At the ωB97M-V//ωB97X-D3(BJ) level, gaseous Pt(OH)2 (name: dihydroxoplatinum) shows a Pt 6s character of the added electron's orbital in the geometry-optimised anion of 50 %, a Pt 5d character of the added electron's orbital in the geometry-optimised anion of 44 %, an O 2p character of the added electron's orbital in the geometry-optimised anion of 5 % and a root-mean-square radius of the excess electron's orbital at the optimized anion geometry of 1.5 Å.